Simulation summary

monoclinic Ag2 Ba1 S1 Si1 Te3 [Cm]
functional: hybrid DFT (HSE06)
remark: without LO-TO splitting
maximum zone-center phonon frequency (no LO-TO splitting): 510 cm^-1

monoclinic Cu2 Zr1 [P2₁/m], lattice parameters set to ZrGe₂ values
functional: hybrid DFT (HSE06)
theoretical Eg: 0.00 eV